Sc₃CoAl₃Si₂ [P-62m, hexagonal]
functional: HSE12s
D(E) averaged from about 0.2 eV below to about 0.2 eV above E_F: 0.224 states/eV per atom

HfV₃C₂N₂ [Pmmm, orthorhombic]
functional: optB86b-vdW
D(E) averaged from about 0.2 eV below to about 0.2 eV above E_F: 0.595 states/eV per atom